compound; case; functional; remark; O 1s XPS binding energy shift (initial-state approximation) referenced to the mean of all O sites in the defect-free film [eV]; initial-state ΔBE(O 1s) vs. the same atom without the defect [eV]
amorphous In-Ga-Zn oxide (In:Ga:Zn = 3:2:1); "O atom (bonded to 2 In, 1 Ga and 1 Zn; 3.22 Å from the defect) at interstitial H (charge -1; as H on metal; nearest metals In at 1.8 Å, In at 2.2 Å, Zn at 2.8 Å, In at 3.2 Å and Ga at 3.4 Å)"; r²SCAN; "not checked against measurements; a learned potential made the glass; usually not the lowest form at this charge; without the cell's charged background, about 0.2 eV higher per unit of positive charge; with the core hole its sign may differ"; 0.20; -0.13